{"compound": "β-Ga2O3", "space_group": "C2/m", "system": "S on O's site next to a vacancy of Ga, on the Ga site with 4 O neighbours at a mean 1.84 Å and the O site with 4 Ga neighbours at a mean 2.01 Å, net spin 1 μB at charge +2 and 0 μB at charge +1, in a metastable form at charge +2 and +1", "method": "HISS", "remark": "it has rearranged away from the named sites; one charge is never the lowest (negative U); the same atoms are lower as another defect; such values missed their lab check", "vertical emission energy if radiative (electron capture at charge +2) [eV]": 1.62, "vertical photoionization energy (electron release from charge +1) [eV]": 4.45}